Relaxed structures from a DFT study of these cases:
- P on Si's site with added H near the interface of SiO2 on the polar faces of 4H-SiC
- P on Si's site near the interface of SiO2 on the polar faces of 4H-SiC

They can include metastable forms and reference structures, such as a clean host or a free molecule. Learned potentials proposed many of the starting structures, and made any amorphous part.

A periodic cell (C91H9O63PSi119, charge +2), relaxed in r2SCAN:
283
Lattice="11.0972 0 0 -0.4268 11.089 0 -0.8096 0.6209 25.9901" pbc="T T T"
C 4.058 4.636 0.485
C 4.927 1.638 0.633
C 3.169 7.631 0.606
C 10.848 0.122 0.739
C 7.957 1.045 0.724
C 1.888 2.382 0.732
C 0.971 5.306 0.734
C 6.148 6.866 0.678
C 8.271 9.032 0.684
C 2.315 10.568 0.734
C 10.009 3.054 0.77
C 7.021 3.889 0.753
C 9.178 6.073 0.823
C 0.178 8.287 0.817
C 5.299 9.82 0.772
Si 2.761 5.856 1.133
Si 3.625 2.901 1.209
Si 7.029 10.326 1.249
Si 6.587 2.175 1.329
Si 0.607 3.57 1.344
Si 8.723 4.312 1.349
Si 5.73 5.133 1.266
Si 7.834 7.329 1.317
Si 4.873 8.09 1.31
Si 1.901 8.831 1.306
Si 9.975 9.516 1.339
Si 4.029 11.049 1.341
Si 1.457 0.665 1.351
Si -0.23 6.588 1.449
Si 9.629 1.369 1.475
C 3.615 2.901 3.149
C 2.762 5.838 3.095
C 1.467 0.671 3.243
C 6.587 2.153 3.227
C 0.627 3.593 3.229
C 8.711 4.351 3.228
C 5.724 5.113 3.18
C 7.846 7.323 3.205
C 4.871 8.076 3.208
C 1.911 8.827 3.201
C 9.994 9.55 3.226
C 7.028 10.315 3.185
C 4.032 11.043 3.23
C 9.596 1.397 3.32
C -0.229 6.576 3.374
Si 3.182 1.183 3.843
Si 5.304 3.388 3.829
Si 2.342 4.124 3.8
Si 10.418 4.758 3.815
Si 7.425 5.596 3.828
Si 4.454 6.344 3.811
Si 1.578 7.101 3.78
Si 9.507 7.874 3.813
Si 6.576 8.581 3.827
Si 6.165 0.433 3.851
Si 0.209 1.887 3.907
Si 8.284 2.63 3.878
Si 3.611 9.32 3.854
Si 0.618 10.037 3.858
Si 8.714 10.768 3.886
Si -0.227 6.587 5.619
C 5.308 3.384 5.737
C 2.338 4.13 5.722
C 10.43 4.817 5.707
C 7.434 5.6 5.731
C 4.444 6.345 5.726
C 1.527 7.09 5.687
C 9.552 7.843 5.708
C 6.592 8.562 5.745
C 6.17 0.419 5.751
C 3.181 1.176 5.753
C 0.199 1.906 5.789
C 8.295 2.647 5.774
C 3.603 9.306 5.757
C 0.619 10.034 5.761
C 8.724 10.762 5.776
Si 7.862 7.316 6.345
Si 1.482 0.676 6.401
Si 9.578 1.406 6.386
Si 6.58 2.142 6.377
Si 3.61 2.893 6.384
Si 0.648 3.631 6.377
Si 8.716 4.381 6.353
Si 5.716 5.11 6.356
Si 2.755 5.836 6.38
Si 4.878 8.068 6.373
Si 1.901 8.812 6.385
Si 10.016 9.549 6.393
Si 7.015 10.282 6.397
Si 4.035 11.031 6.39
H -0.146 6.51 7.41
C 5.715 5.117 8.244
C 1.475 0.674 8.292
C 9.569 1.413 8.26
C 6.587 2.137 8.261
C 3.608 2.891 8.286
C 0.639 3.641 8.261
C 8.743 4.428 8.262
C 2.73 5.852 8.284
C 7.909 7.295 8.256
C 4.892 8.064 8.27
C 1.893 8.786 8.279
C 10.01 9.541 8.281
C 7.017 10.273 8.29
C 4.034 11.023 8.288
C -0.272 6.568 8.48
Si 7.872 0.922 8.931
Si 1.91 2.4 8.937
Si 10.052 3.113 8.877
Si 6.967 3.867 8.858
Si 4.019 4.611 8.932
P 9.129 6.109 8.88
Si 6.147 6.823 8.911
Si 3.185 7.568 8.937
Si 8.307 9.063 8.929
Si 5.306 9.788 8.937
Si 2.329 10.528 8.927
Si -0.667 11.283 8.921
Si 4.878 1.657 8.952
Si 1.071 5.312 8.998
Si 0.194 8.35 8.967
C 10.05 3.099 10.729
C 6.976 3.85 10.7
C 9.142 6.11 10.654
C 7.874 0.927 10.836
C 1.901 2.413 10.841
C 4.032 4.615 10.836
C 6.159 6.833 10.797
C 3.185 7.571 10.838
C 0.188 8.311 10.832
C 8.295 9.048 10.812
C 5.305 9.788 10.836
C 2.322 10.527 10.812
C -0.674 11.279 10.809
C 4.873 1.655 10.876
C 1.057 5.335 10.874
Si 8.718 4.33 11.132
Si 1.468 0.678 11.432
Si 5.763 5.096 11.419
Si -0.246 6.569 11.434
Si 7.857 7.316 11.419
Si 10.007 9.557 11.438
Si 9.581 1.425 11.481
Si 6.596 2.162 11.475
Si 3.596 2.904 11.525
Si 0.602 3.615 11.505
Si 2.771 5.849 11.5
Si 4.892 8.069 11.491
Si 1.899 8.81 11.457
Si 7.012 10.287 11.465
Si 4.016 11.003 11.501
C 8.736 4.358 12.848
C 1.471 0.683 13.283
C 5.81 5.087 13.29
C -0.298 6.541 13.318
C 7.898 7.276 13.299
C 1.874 8.804 13.321
C 10.009 9.57 13.295
C 7.015 10.287 13.346
C 6.614 2.184 13.399
C 0.559 3.629 13.439
C 2.781 5.866 13.394
C 4.915 8.061 13.424
C 4.014 10.986 13.415
C 9.578 1.461 13.45
C 3.577 2.926 13.479
Si 7.627 5.445 13.829
Si 8.348 2.887 13.907
Si 10.19 4.798 13.886
Si 1.416 7.081 13.93
Si 9.588 7.828 13.88
Si 0.614 10.054 13.919
Si 6.161 0.434 13.991
Si 3.159 1.151 13.987
Si 0.222 1.876 14.026
Si 5.341 3.418 13.992
Si 4.553 6.306 13.96
Si 6.655 8.537 13.991
Si 8.72 10.787 13.964
Si 2.243 4.199 14.079
Si 3.553 9.223 14.066
C 8.71 4.415 15.172
H 1.228 7.15 15.373
O 9.528 7.956 15.505
O 6.044 0.436 15.599
O 2.955 1.032 15.614
O 5.509 3.633 15.616
O 4.803 6.17 15.58
O 6.985 8.567 15.615
O 0.666 10.222 15.559
O 8.723 10.529 15.59
O 0.43 1.666 15.678
O 1.981 4.482 15.685
O 3.321 8.941 15.672
Si 8.478 9.019 16.169
Si 1.531 0.553 16.257
H 8.687 4.45 16.258
Si 5.184 4.918 16.557
H 10.414 1.78 17.142
Si 2.389 5.134 17.13
O 2.432 6.75 17.103
Si 3.074 8.245 17.141
Si 6.219 0.748 17.168
O 7.451 1.782 17.308
O 3.871 4.569 17.427
O 6.274 5.282 17.681
O 8.749 8.971 17.73
O 4.885 1.458 17.765
O 4.54 8.172 17.799
O 1.653 0.426 17.852
O 6.077 10.4 17.874
O 10.009 1.526 17.982
O 2.084 9.112 18.08
O 1.488 4.576 18.348
Si 8.596 2.159 18.391
O 8.718 3.782 18.509
O 8.948 6.488 18.7
Si 5.573 9.063 18.653
Si 8.385 7.988 18.962
Si 1.47 10.328 18.962
O 6.773 8.062 19.061
Si 4.556 2.216 19.168
O 2.992 2.6 19.293
Si 5.887 5.04 19.283
O 5.489 3.484 19.434
Si 8.705 5.081 19.483
O 0.048 10.02 19.649
Si 1.877 3.694 19.67
O 8.13 1.464 19.779
H 4.835 5.935 19.754
O 4.839 9.551 19.991
O 0.528 2.983 20.217
O 7.238 5.231 20.153
O 2.491 10.667 20.193
O 4.963 1.159 20.313
O 9.039 8.588 20.299
O 9.813 4.875 20.634
Si 4.046 10.761 20.683
Si 10.079 9.706 20.82
O 2.426 4.654 20.889
Si 8.654 1.178 21.274
Si -0.523 3.605 21.296
O 9.242 11.002 21.311
O 9.501 2.49 21.731
O 1.046 6.715 21.75
O -0.234 9.054 22.083
O 7.345 0.933 22.219
Si 1.635 5.259 22.17
O 4.509 10.657 22.236
O 0.392 4.234 22.506
Si 0.189 7.659 22.744
Si 5.615 11.52 23.059
O 9.961 6.818 23.204
O 2.516 5.525 23.51
O 5.222 1.567 23.837
O 1.131 7.929 24.048
O 8.809 4.494 24.116
O 4.115 3.708 24.213
O 3.937 8.192 24.249
O 9.762 2.052 24.303
O 5.081 5.994 24.299
O 6.688 8.24 24.27
O 2.393 10.129 24.32
O 8.709 10.382 24.324
O 6.151 10.652 24.308
O -0.004 11.247 24.316
O 2.613 1.602 24.353
Si 9.592 5.901 24.467
Si 3.676 5.183 24.579
Si 4.072 2.211 24.729
Si 2.441 8.571 24.736
Si 5.319 7.519 24.791
Si 7.315 9.674 24.812
Si 1.497 11.331 24.873
Si 9.628 11.64 24.856
Si 8.788 3.133 25.025
O 7.442 2.145 25.319
O -0.099 5.676 25.297
O 8.594 6.819 25.379
H 1.005 3.007 25.626
H 6.23 4.49 25.648
H -0.657 8.814 25.713
H 4.459 10.452 25.668

A periodic cell (C91H9O63PSi119), relaxed in r2SCAN:
283
Lattice="11.0972 0 0 -0.4268 11.089 0 -0.8096 0.6209 25.9901" pbc="T T T"
C 4.06 4.635 0.503
C 4.931 1.634 0.646
C 3.166 7.625 0.619
C 7.958 1.043 0.73
C 0.971 5.3 0.714
C 6.155 6.863 0.694
C 8.274 9.029 0.695
C 10.849 0.114 0.756
C 1.885 2.381 0.754
C 10.011 3.055 0.773
C 7.03 3.89 0.775
C 9.181 6.068 0.804
C 0.181 8.291 0.793
C 5.301 9.816 0.776
C 2.316 10.559 0.755
Si 3.625 2.897 1.231
Si 2.752 5.853 1.163
Si 6.595 2.175 1.348
Si 5.737 5.131 1.292
Si 7.852 7.322 1.344
Si 4.872 8.085 1.323
Si 1.892 8.818 1.339
Si 7.03 10.322 1.266
Si 1.458 0.66 1.376
Si 0.604 3.579 1.373
Si 8.735 4.32 1.383
Si -0.225 6.584 1.419
Si 9.981 9.502 1.371
Si 4.033 11.042 1.361
Si 9.631 1.37 1.484
C 2.748 5.842 3.122
C 6.595 2.151 3.237
C 3.62 2.897 3.16
C 5.728 5.113 3.193
C 7.874 7.321 3.224
C 4.87 8.07 3.203
C 1.901 8.804 3.23
C 7.032 10.312 3.186
C 4.035 11.035 3.24
C 1.467 0.667 3.257
C 9.601 1.397 3.317
C 0.619 3.609 3.254
C 8.734 4.361 3.258
C -0.219 6.568 3.27
C 9.997 9.523 3.25
Si 5.31 3.387 3.84
Si 2.34 4.124 3.814
Si 4.446 6.341 3.817
Si 1.493 7.071 3.845
Si 6.582 8.568 3.826
Si 6.173 0.426 3.87
Si 3.184 1.176 3.855
Si 0.209 1.895 3.913
Si 8.299 2.639 3.887
Si 10.446 4.844 3.878
Si 7.437 5.603 3.857
Si 9.586 7.801 3.87
Si 3.603 9.305 3.862
Si 0.613 10.025 3.886
Si 8.726 10.761 3.888
C 5.314 3.383 5.744
C 2.343 4.124 5.731
C 4.447 6.34 5.727
C 9.615 7.785 5.737
C 6.553 8.554 5.711
C 6.182 0.408 5.762
C 3.184 1.171 5.759
C 0.204 1.9 5.791
C 8.298 2.65 5.779
C 10.446 4.845 5.764
C 7.445 5.621 5.75
C 1.489 7.068 5.755
C 3.598 9.302 5.761
C 0.604 10.026 5.778
C 8.731 10.796 5.752
Si -0.224 6.572 6.347
Si 1.477 0.66 6.397
Si 9.58 1.406 6.378
Si 6.586 2.131 6.373
Si 3.614 2.89 6.38
Si 0.643 3.624 6.373
Si 8.722 4.387 6.351
Si 5.735 5.118 6.352
Si 2.761 5.841 6.377
Si 7.89 7.398 6.381
Si 4.878 8.065 6.361
Si 1.894 8.804 6.384
Si 9.952 9.521 6.418
Si 7.058 10.236 6.42
Si 4.046 11.025 6.386
H 8.288 9.017 7.064
C 5.713 5.112 8.245
C 1.481 0.678 8.294
C 9.573 1.405 8.26
C 6.588 2.144 8.263
C 3.613 2.888 8.286
C 0.647 3.629 8.26
C 8.748 4.411 8.266
C 2.745 5.846 8.282
C -0.275 6.568 8.266
C 7.899 7.234 8.293
C 4.904 8.062 8.268
C 1.909 8.785 8.282
C 10.061 9.558 8.312
C 6.982 10.311 8.322
C 4.028 11.022 8.29
Si 6.974 3.87 8.848
P 9.157 6.101 8.842
Si 8.309 9.056 8.812
Si 7.868 0.927 8.928
Si 4.883 1.654 8.94
Si 1.916 2.399 8.926
Si 10.055 3.105 8.861
Si 4.023 4.606 8.92
Si 1.05 5.335 8.922
Si 6.156 6.811 8.908
Si 3.196 7.566 8.919
Si 0.199 8.321 8.919
Si 5.304 9.793 8.933
Si 2.326 10.525 8.917
Si -0.655 11.279 8.918
C 9.166 6.105 10.63
C 10.054 3.094 10.72
C 6.98 3.851 10.697
C 7.88 0.93 10.839
C 1.908 2.411 10.837
C 4.037 4.61 10.831
C 1.054 5.34 10.827
C 6.16 6.829 10.798
C 3.192 7.568 10.829
C 0.193 8.293 10.803
C 8.297 9.048 10.773
C 5.304 9.784 10.838
C 2.323 10.525 10.81
C -0.668 11.281 10.811
C 4.879 1.651 10.874
Si 8.727 4.334 11.108
Si 1.471 0.677 11.421
Si 5.767 5.094 11.407
Si -0.241 6.564 11.403
Si 7.872 7.324 11.377
Si 1.898 8.802 11.431
Si 10.002 9.546 11.396
Si 7.025 10.276 11.436
Si 9.587 1.424 11.467
Si 6.602 2.161 11.463
Si 3.601 2.901 11.51
Si 0.607 3.619 11.471
Si 2.768 5.846 11.466
Si 4.896 8.065 11.477
Si 4.019 10.998 11.488
C 8.741 4.356 12.83
C 1.477 0.681 13.279
C 5.813 5.083 13.285
C -0.291 6.536 13.297
C 7.905 7.273 13.276
C 1.877 8.799 13.306
C 10.015 9.564 13.271
C 7.021 10.282 13.332
C 9.583 1.459 13.445
C 6.619 2.182 13.395
C 0.564 3.629 13.423
C 2.781 5.861 13.372
C 4.917 8.056 13.419
C 4.018 10.983 13.411
C 3.583 2.923 13.475
Si 7.634 5.447 13.806
Si 8.355 2.887 13.889
Si 10.196 4.798 13.863
Si 4.552 6.302 13.94
Si 1.418 7.076 13.905
Si 9.595 7.823 13.851
Si 0.615 10.049 13.898
Si 8.727 10.78 13.941
Si 6.17 0.428 13.973
Si 3.163 1.149 13.977
Si 0.225 1.876 14.009
Si 5.347 3.414 13.979
Si 6.663 8.531 13.966
Si 3.556 9.22 14.047
Si 2.247 4.196 14.057
C 8.718 4.416 15.155
H 1.24 7.139 15.351
O 9.539 7.945 15.484
O 0.669 10.216 15.546
O 6.056 0.431 15.589
O 2.959 1.029 15.609
O 5.51 3.626 15.612
O 4.788 6.165 15.569
O 6.992 8.557 15.599
O 8.732 10.52 15.574
O 0.431 1.664 15.67
O 1.992 4.479 15.674
O 3.323 8.943 15.664
Si 8.487 9.007 16.14
Si 1.533 0.548 16.237
H 8.697 4.453 16.24
Si 5.184 4.916 16.538
H 10.399 1.749 17.105
Si 2.395 5.132 17.113
O 2.435 6.749 17.102
Si 3.075 8.244 17.124
Si 6.221 0.744 17.152
O 7.447 1.782 17.314
O 3.877 4.571 17.425
O 6.275 5.285 17.666
O 8.754 8.956 17.707
O 4.884 1.45 17.753
O 4.539 8.174 17.794
O 1.227 11.507 17.837
O 6.08 10.4 17.868
O 10.011 1.524 17.962
O 2.087 9.105 18.076
O 1.496 4.579 18.338
Si 8.601 2.152 18.387
O 8.721 3.774 18.512
Si 5.577 9.063 18.642
O 8.95 6.48 18.697
Si 8.39 7.984 18.943
O 6.778 8.062 19.05
Si 1.476 10.327 18.95
Si 4.557 2.212 19.152
O 2.995 2.601 19.284
Si 5.887 5.037 19.263
O 5.495 3.479 19.414
Si 8.706 5.074 19.483
O 0.058 10.021 19.65
Si 1.883 3.7 19.662
H 4.835 5.929 19.739
O 8.147 1.454 19.777
O 4.849 9.552 19.985
O 7.234 5.228 20.141
O 0.53 2.989 20.203
O 2.502 10.667 20.178
O 4.968 1.16 20.299
O 9.048 8.585 20.277
O 9.809 4.866 20.637
Si 4.056 10.762 20.679
Si 10.087 9.695 20.818
O 2.434 4.651 20.883
Si 8.66 1.168 21.278
Si -0.515 3.6 21.296
O 9.243 10.986 21.307
O 9.518 2.476 21.724
O 1.051 6.701 21.75
O -0.23 9.032 22.074
O 7.343 0.935 22.21
Si 1.65 5.252 22.178
O 4.518 10.663 22.229
O 0.408 4.221 22.497
Si 0.193 7.641 22.754
Si 5.619 11.524 23.071
O 9.963 6.799 23.194
O 2.53 5.516 23.51
O 5.214 1.571 23.831
O 1.14 7.918 24.043
O 8.831 4.461 24.086
O 4.106 3.702 24.223
O 9.762 2.034 24.311
O 5.08 5.991 24.307
O 3.934 8.183 24.264
O 6.676 8.249 24.274
O 2.384 10.118 24.329
O 8.708 10.379 24.327
O 6.16 10.655 24.307
O -0.002 11.241 24.328
O 2.619 1.586 24.367
Si 9.589 5.877 24.463
Si 3.679 5.179 24.608
Si 4.072 2.207 24.753
Si 5.32 7.515 24.817
Si 2.439 8.562 24.762
Si 7.316 9.672 24.834
Si 1.497 11.32 24.903
Si 9.631 11.629 24.883
Si 8.795 3.126 25.037
O 7.441 2.146 25.319
O -0.092 5.662 25.273
O 8.548 6.763 25.345
H 0.996 3.011 25.649
H 6.251 4.497 25.67
H -0.645 8.87 25.688
H 4.457 10.451 25.674

A periodic cell (C91H9O63PSi119, charge +2), relaxed in HSE06:
283
Lattice="11.0972 0 0 -0.4268 11.089 0 -0.8096 0.6209 25.9901" pbc="T T T"
C 4.056 4.631 0.5
C 3.165 7.626 0.625
C 7.96 1.048 0.741
C 4.93 1.633 0.653
C 6.144 6.862 0.699
C 8.268 9.032 0.704
C 10.849 0.121 0.765
C 1.889 2.377 0.755
C 10.01 3.05 0.798
C 7.02 3.886 0.774
C 0.968 5.302 0.752
C 9.179 6.071 0.836
C 0.177 8.283 0.843
C 5.301 9.818 0.789
C 2.315 10.565 0.756
Si 3.628 2.896 1.227
Si 2.759 5.851 1.153
Si 5.727 5.129 1.283
Si 7.833 7.326 1.332
Si 4.87 8.087 1.328
Si 1.9 8.828 1.327
Si 7.029 10.328 1.27
Si 1.457 0.661 1.375
Si 6.588 2.172 1.352
Si 0.609 3.566 1.367
Si 8.722 4.31 1.37
Si 9.973 9.513 1.359
Si 4.03 11.045 1.36
Si 9.629 1.365 1.5
Si -0.231 6.583 1.476
C 2.764 5.833 3.108
C 6.587 2.15 3.245
C 3.617 2.897 3.163
C 0.628 3.587 3.247
C 8.71 4.348 3.245
C 5.723 5.108 3.194
C 7.844 7.32 3.218
C 4.87 8.073 3.223
C 1.912 8.824 3.217
C 9.993 9.547 3.242
C 7.028 10.313 3.2
C 4.032 11.039 3.246
C 1.467 0.666 3.262
C 9.596 1.393 3.342
C -0.229 6.572 3.399
Si 5.303 3.384 3.843
Si 2.344 4.119 3.814
Si 10.417 4.748 3.83
Si 7.423 5.592 3.841
Si 4.454 6.34 3.823
Si 1.583 7.097 3.793
Si 9.503 7.874 3.825
Si 6.575 8.578 3.838
Si 6.165 0.429 3.865
Si 3.183 1.179 3.857
Si 0.21 1.882 3.923
Si 8.284 2.626 3.892
Si 3.611 9.317 3.867
Si 0.617 10.032 3.872
Si 8.713 10.764 3.902
Si -0.228 6.584 5.61
C 5.308 3.379 5.746
C 2.339 4.125 5.731
C 10.431 4.813 5.717
C 7.434 5.595 5.739
C 4.443 6.34 5.733
C 1.527 7.085 5.696
C 9.552 7.839 5.716
C 6.17 0.414 5.761
C 3.182 1.171 5.762
C 0.2 1.901 5.8
C 8.295 2.643 5.785
C 6.591 8.557 5.752
C 3.603 9.302 5.766
C 0.619 10.029 5.771
C 8.723 10.757 5.786
Si 1.483 0.671 6.408
Si 9.578 1.401 6.392
Si 6.58 2.136 6.382
Si 3.611 2.888 6.391
Si 0.649 3.627 6.383
Si 8.716 4.376 6.359
Si 5.716 5.106 6.361
Si 2.755 5.832 6.387
Si 7.862 7.312 6.35
Si 4.878 8.063 6.378
Si 1.901 8.807 6.391
Si 10.016 9.544 6.399
Si 7.014 10.277 6.404
Si 4.035 11.026 6.397
H -0.13 6.487 7.413
C 5.715 5.112 8.245
C 1.476 0.668 8.295
C 9.569 1.406 8.262
C 6.587 2.13 8.263
C 3.609 2.885 8.289
C 0.641 3.635 8.264
C 8.745 4.425 8.265
C 2.73 5.846 8.287
C 7.912 7.288 8.258
C 4.893 8.058 8.271
C 1.894 8.779 8.281
C 10.01 9.535 8.284
C 7.017 10.266 8.293
C 4.034 11.017 8.291
C -0.273 6.56 8.477
Si 7.873 0.916 8.932
Si 1.911 2.394 8.938
Si 10.054 3.106 8.874
Si 6.968 3.861 8.854
Si 4.02 4.605 8.932
P 9.131 6.104 8.875
Si 6.149 6.817 8.91
Si 3.186 7.561 8.936
Si 8.307 9.055 8.928
Si 5.306 9.782 8.937
Si 2.33 10.521 8.928
Si -0.666 11.277 8.921
Si 4.879 1.651 8.954
Si 1.071 5.305 9
Si 0.195 8.341 8.964
C 9.143 6.105 10.644
C 10.053 3.089 10.722
C 6.975 3.843 10.692
C 7.875 0.92 10.833
C 1.902 2.407 10.838
C 4.034 4.607 10.831
C 6.159 6.827 10.792
C 3.186 7.564 10.834
C 0.19 8.303 10.827
C 8.295 9.041 10.807
C 5.305 9.781 10.833
C 2.323 10.52 10.809
C -0.674 11.272 10.805
C 4.874 1.648 10.874
C 1.059 5.327 10.872
Si 8.719 4.323 11.113
Si 1.469 0.671 11.424
Si 5.764 5.089 11.409
Si -0.246 6.561 11.425
Si 7.859 7.308 11.409
Si 1.9 8.802 11.449
Si 10.008 9.549 11.428
Si 9.582 1.418 11.476
Si 6.596 2.155 11.469
Si 3.596 2.898 11.52
Si 0.603 3.607 11.5
Si 2.773 5.841 11.493
Si 4.893 8.062 11.485
Si 7.012 10.28 11.458
Si 4.017 10.996 11.497
C 8.739 4.349 12.826
C 1.471 0.676 13.273
C 5.814 5.08 13.276
C -0.297 6.53 13.305
C 7.9 7.265 13.285
C 1.875 8.795 13.31
C 10.01 9.561 13.282
C 7.015 10.28 13.336
C 9.578 1.452 13.44
C 6.616 2.178 13.388
C 0.558 3.62 13.43
C 2.784 5.858 13.382
C 4.916 8.054 13.414
C 4.015 10.978 13.41
C 3.577 2.92 13.471
Si 7.63 5.435 13.808
Si 8.35 2.882 13.885
Si 10.19 4.789 13.866
Si 4.556 6.298 13.946
Si 1.417 7.071 13.914
Si 9.59 7.818 13.863
Si 0.615 10.047 13.904
Si 6.163 0.429 13.983
Si 3.156 1.144 13.977
Si 0.221 1.867 14.015
Si 5.343 3.414 13.978
Si 6.659 8.528 13.973
Si 8.721 10.775 13.951
Si 2.243 4.193 14.068
Si 3.553 9.214 14.057
C 8.711 4.406 15.141
H 1.231 7.136 15.358
O 9.532 7.941 15.485
O 0.665 10.214 15.54
O 6.054 0.443 15.591
O 2.946 1.023 15.6
O 5.512 3.633 15.598
O 4.808 6.162 15.562
O 6.992 8.553 15.592
O 8.726 10.509 15.572
O 0.426 1.653 15.663
O 1.976 4.482 15.67
O 3.321 8.931 15.661
Si 8.482 9 16.147
Si 1.526 0.541 16.241
H 8.691 4.441 16.226
Si 5.182 4.913 16.54
H 10.406 1.787 17.124
Si 2.388 5.134 17.111
O 2.432 6.748 17.081
Si 3.067 8.242 17.131
Si 6.216 0.744 17.162
O 7.451 1.767 17.32
O 3.867 4.568 17.403
O 6.264 5.273 17.67
O 8.745 8.942 17.707
O 4.885 1.458 17.756
O 4.524 8.182 17.804
O 1.22 11.492 17.834
O 6.061 10.395 17.863
O 10.011 1.542 17.967
O 2.067 9.095 18.067
O 1.495 4.587 18.338
Si 8.598 2.157 18.392
O 8.705 3.779 18.506
O 8.938 6.477 18.712
Si 5.568 9.064 18.651
Si 8.379 7.979 18.951
Si 1.467 10.314 18.951
O 6.769 8.066 19.051
Si 4.544 2.214 19.154
O 2.984 2.604 19.276
Si 5.872 5.033 19.269
O 5.473 3.482 19.424
Si 8.689 5.069 19.487
Si 1.878 3.703 19.658
H 4.822 5.933 19.738
O 0.054 10.015 19.657
O 8.154 1.462 19.784
O 4.854 9.556 19.996
O 7.219 5.222 20.145
O 0.527 2.997 20.199
O 2.498 10.649 20.172
O 4.945 1.161 20.3
O 9.038 8.587 20.278
O 9.785 4.848 20.644
Si 4.046 10.761 20.675
Si 10.079 9.69 20.818
O 2.428 4.653 20.88
Si 8.665 1.165 21.278
Si -0.521 3.593 21.291
O 9.237 10.978 21.315
O 9.53 2.461 21.74
O 1.051 6.7 21.767
O -0.244 9.023 22.079
O 7.348 0.932 22.215
Si 1.643 5.243 22.171
O 4.508 10.673 22.229
O 0.401 4.22 22.494
Si 0.193 7.643 22.756
Si 5.619 11.521 23.057
O 9.974 6.801 23.234
O 2.522 5.494 23.513
O 5.228 1.56 23.85
O 1.139 7.925 24.053
O 4.133 3.702 24.241
O 8.81 4.491 24.156
O 9.752 2.047 24.331
O 5.074 5.996 24.319
O 3.934 8.193 24.274
O 6.685 8.238 24.304
O 2.383 10.126 24.345
O 6.157 10.646 24.3
O -0.004 11.259 24.344
O 2.623 1.597 24.378
O 8.711 10.38 24.359
Si 9.594 5.895 24.498
Si 3.677 5.174 24.594
Si 4.082 2.204 24.748
Si 5.313 7.518 24.814
Si 2.438 8.569 24.755
Si 7.311 9.676 24.831
Si 1.498 11.332 24.898
Si 9.627 11.641 24.884
Si 8.786 3.128 25.059
O -0.104 5.675 25.336
O 7.443 2.144 25.36
O 8.602 6.813 25.41
H 1.006 2.999 25.65
H 6.228 4.486 25.669
H -0.66 8.807 25.741
H 4.465 10.45 25.686
